Computed values

yttrium niobium carbide Y2NbC2 in C2/c; DFT-r2SCAN; elastic stiffness constant C11: 271 GPa; elastic stiffness constant C12: 57.3 GPa; elastic stiffness constant C13: 66.4 GPa; elastic stiffness constant C22: 185 GPa; elastic stiffness constant C23: 55.9 GPa; elastic stiffness constant C33: 269 GPa